Calculated properties

formula	space group	system	theory	remark	result
Rh3In	Pmmn	-	optB88-vdW	-	D(E) averaged from about 0.2 eV below to about 0.2 eV above EF 1.090 states/eV per atom
NiCoFe3	#160	(11-20) surface plane, film 3.7 angstroms in thickness	r²SCAN	not the ground state	D(E) averaged from about 0.2 eV below to about 0.2 eV above EF 0.722 states/eV per atom; spin polarization near the Fermi level -57.93 %; maximum atom-resolved spin moment 3.152 Bohr magnetons
GaSnTe	R-3m	sheet, 1 layer	vdW-DF-cx	-	D(E) averaged from about 0.2 eV below to about 0.2 eV above EF 0.116 states/eV per atom
RhIrW	#11	(0 1 0) surface plane, film 10.8 angstroms in thickness	HSE06	-	D(E) averaged from about 0.2 eV below to about 0.2 eV above EF 0.643 states/eV per atom
MoPtPd	-	(110) film, about 11 Å thick (on the ordered crystal's own axes), with Ni for the outermost Pd	PBEsol	-	D(E) averaged from about 0.2 eV below to about 0.2 eV above EF 0.920 states/eV per atom
La6SbTe3S2	#12	(0 1 0) surface plane, film 6.5 angstroms in thickness	BEEF-vdW	-	D(E) averaged from about 0.2 eV below to about 0.2 eV above EF 0.831 states/eV per atom
ZrHfAsP	#164	(11-20) surface plane, film 7.4 angstroms in thickness	HSE06	-	D(E) averaged from about 0.2 eV below to about 0.2 eV above EF 0.405 states/eV per atom
Ga5Mn2	#127	(1 0 0) surface plane, film 8.7 angstroms in thickness	HSE06	-	D(E) averaged from about 0.2 eV below to about 0.2 eV above EF 0.428 states/eV per atom; spin polarization near the Fermi level -20.49 %; maximum atom-resolved spin moment 4.068 Bohr magnetons